Computed values

With r2SCAN+SOC, we obtain for Hf2InRu4Sc (space group P2/m) (remark: doubtful: it includes the strain energy of another functional's geometry) a formation energy of -0.65 eV per atom.
With r2SCAN, we obtain for a Fe dopant on a Ni site (site 3 of 3) in Ni5Pt6Si (space group C2/m) (site fraction 1/15) a degree of spin polarisation around E_F of -55.73 % and a maximum atom-resolved spin moment of 3.401 Bohr magnetons.
Calculations on a Pb dopant on a Ge site (site 2 of 3) in CuGe4Ni3Y2 (space group P-4m2) (site fraction 1/12) with r2SCAN yield an a of 4.101 Å, a unit-cell parameter c of 9.720 Å, a mean dopant–neighbour distance over the 4 closest atoms of 2.533 Å and a relative variation of the volume per atom of 2.515 %.
Calculations on the (110) surface plane of Al8Co3Cu2 (space group Cmmm) (film thickness 13.1 Å) with PBEsol yield an average DOS within approximately ±0.2 eV of the Fermi level of 0.441 states/eV per atom.
With r2SCAN+SOC, we obtain for the (10-10) surface of VMoSi (space group P-62m) (17.2 Å film) a vacuum work function of 4.57 eV.
Calculations on a Sb dopant on a Te site (site 3 of 7) in HgSeTe7Zn7 (space group Pm) (site fraction 1/14) with PBEsol (remark: doubtful) yield a total spin magnetic moment of the cell of 0.332 Bohr magnetons and a maximum atom-resolved spin moment of 0.056 Bohr magnetons.
Calculations on Ba6Bi2Ga (space group P-62m) with rVV10 yield an average DOS within approximately ±0.4 eV of the Fermi level of 1.093 states/eV per atom.
Calculations on a neutral Ta vacancy in Ta4CoSi (space group P4/mcc) (24-atom cell) with r2SCAN yield a mean outward relaxation of the nearest neighbours around the defect of -0.100 Å and a maximum host-atom displacement of 0.253 Å.
With HSE06, we obtain for a Si dopant on a Sn site (5-fold site) in AuBa2Pd4Sn3 (space group P-4m2) (16.7% Si-doped) an average DOS within approximately ±0.4 eV of the Fermi level of 0.403 states/eV per atom.
Calculations on I6RuZr (space group P31m) with DD-r2SCANH yield a computed width of the largest electronic gap close to E_F of 2.708 eV and a computed HOMO-LUMO energy gap ΔE_HL of 2.708 eV.
With r2SCAN, we obtain for the (100) surface of MgMnBi2S4Br2 (space group C2/m) (12.5 Å film) (remark: not the ground state) a net magnetic moment μ of 0.50 μB per atom.
Calculations on AsGa3In2P4 (space group Cm) with PBEsol yield a lowest zone-center optical phonon frequency (negative if imaginary) of 52.86 cm-1.
Calculations on a W dopant on a vanadium site in B2 RuV (site fraction 1/16) with r2SCAN+rVV10 yield a substitutional energy of 1.18 eV.
With PET-OMat-S (machine-learned potential), we obtain for AgCa2Pd3 (space group R-3m) a B_0 of 84 GPa.
With r2SCAN, we obtain for AgCuIn2Ni2 (space group Amm2) a mean atomic volume of 17.3 Å³ per atom.
Calculations on a Sc dopant on a Ti site in Ir7Si6Ti4 (space group Im-3m) (site fraction 1/8) with r2SCAN+D3(BJ)-ATM yield an average DOS within approximately ±0.4 eV of the Fermi level of 0.420 states/eV per atom.
Calculations on a (10-11)-oriented film of CY2 (about 9 Å thick, with lutetium in place of the outermost yttrium) with r2SCAN yield a vacuum work function of 3.01 eV.
Calculations on a neutral Ti antisite on the Nb site (site 2 of 5) in AlNb14Ti (space group P4/mmm) (32-atom cell, μ_i = μ_i(pure element)) with PBEsol yield a ΔE_f of 0.06 eV.
Calculations on a neutral missing Sb atom (site 1 of 2) in As2Ga7P3Sb2 (space group P1) (28-atom supercell) with r2SCAN yield a mean outward relaxation of the nearest neighbours around the defect of -0.224 Å and a maximum host-atom displacement of 0.523 Å.
Calculations on a neutral missing Mn atom in Ba3Mn2O9W (space group P-3m1) (30-atom supercell) with r2SCAN yield a mean outward relaxation of the nearest neighbours around the defect of 0.217 Å and a maximum host-atom displacement of 0.279 Å.
Calculations on a 2D sheet of H6Li2O6Pt (space group P-3) (1-layer) with rev-vdW-DF2 yield a valence band maximum below the vacuum level of 4.96 eV.
Calculations on a Re dopant on a vanadium site in A15 GeV3 (site fraction 1/24) with r2SCAN+SOC yield a substitutional energy of -0.29 eV.
With HSE06, we obtain for a Cl dopant on a S site in LiS2Yb (space group R-3m) (site fraction 1/14) an average DOS within approximately ±0.4 eV of the Fermi level of 0.551 states/eV per atom.
Calculations on SnSi3O8 (space group C2) with PBEsol yield a computed width of the largest electronic gap close to E_F of 3.517 eV and a computed HOMO-LUMO energy gap ΔE_HL of 3.517 eV.